* InGaZnO4 quenched into the amorphous state at 3 K ps⁻¹, Zn atom (bonded to 4 O; to 5 O without the defect; 2.49 Å from the defect) at an O vacancy (charge 0; the missing O was bonded to 1 In, 1 Ga and 2 Zn; nearest metals Ga at 1.5 Å, Zn at 1.5 Å, In at 2.2 Å, Zn at 2.5 Å and Zn at 3.6 Å): HSE06 on r2SCAN geometries (remark: such values missed their lab check; a learned potential made the glass) C_Q(⁶⁷Zn) 19.1 MHz
* amorphous In-Ga-Zn oxide (In:Ga:Zn = 1:1:4), Zn atom (bonded to 4 O at 1.89 to 2.08 Å), defect-free, quenched sample 4: HSE06 on r2SCAN geometries (remark: such values missed their lab check; a learned potential made the glass) C_Q(⁶⁷Zn) -22.3 MHz